At the PBEsol + dilute-defect thermodynamics level, an aluminum vacancy defect (v_Al) in AlRh (Pm3̄m) (remark: not checked against measurements) shows a low-temperature effective formation energy at exact stoichiometry of 0.92 eV.

According to r2SCAN + dilute-defect thermodynamics, Al on Cu's site in CuAl2 (I4/mcm) (remark: not checked against measurements) has a low-temperature effective formation energy at exact stoichiometry of 0.67 eV.